Formula	Space group	System	Method	Remark	Ir impurity formation energy in the Ti-rich limit, referenced to bulk Ir [eV]	Ir impurity formation energy in the B-rich limit, referenced to bulk Ir [eV]
TiB2	P6/mmm	Ir-on-B substitution (Ir_B), chemical potentials bounded by the elemental phases or spontaneous vacancy formation, competing compounds not considered	PBEsol on r2SCAN geometries	not checked against measurements; may not be converged with the cell's size	4.90	6.59